Crystal & Symmetry & Case & Theory & Valence band maximum below the vacuum level [eV] \\
\hline
Hf$_{2}$VSnS$_{8}$ & P2/m, monoclinic & two-dimensional structure, 1L & HISS & 7.29 \\